Computed values

r²SCAN predicts that Al substituting for Cu at the metastable form of the Σ5 (310)[001] symmetric tilt grain boundary in θ-CuAl2 (most stable site, one antisite atom per 0.91 nm²) has a minimum Al-Cu distance from the antisite atom of 2.34 Å, a d_min(Al-Al) from the antisite atom of 2.56 Å and a Voronoi volume of the Al antisite of 15.3 Å^3.